Crystal  Symmetry  System  Functional  Q_Bader(Cr), q = 0 [e]  Q_Bader(Cr), q = -1 [e]
BiSbTe3  P2/m, no. 10  antimony-site chromium, chemically ordered alloy  r²SCAN+rVV10  1.04  0.95